Q: What does DD-RSH-CAM give for Ca on K's site in C12H16CaK2N12O16 in C2/m (remark: further charges may be stable)?
A: The (0/+) donor level above the valence band is 6.97 eV and the (0/+) donor level below the conduction band is 1.81 eV.

Task: estimate the DFT (r2SCAN) result for the monoclinic N7Zr8(100) surface in C2/m, no. 12 (terminated by a half-occupied layer of N over 4 Zr).
Answer: outward displacement of the outermost N atoms relative to the slab centre -0.27 Å

Task: estimate the r²SCAN with HSE06 band edges result for a Pt vacancy defect in orthorhombic GePtSe in Pca21, no. 29 (in the growth regime where the defect forms most readily) (remark: further charges may be stable).
Answer: defect formation energy ΔHD,q (q = -3, EF = EV) 5.59 eV and defect formation energy ΔHD,q (q = -4, EF = EV) 6.94 eV

Task: estimate the r²SCAN with HSE06 band edges result for Sn vacancy in orthorhombic SrSnO3 in Pnma (in the growth that favours it most).
Answer: defect formation energy ΔHD,q (q = +2, EF = EV) 4.16 eV, defect formation energy ΔHD,q (q = 0, EF = EV) 6.72 eV, defect formation energy ΔHD,q (q = -3, EF = EV) 12.02 eV and defect formation energy ΔHD,q (q = -4, EF = EV) 14.15 eV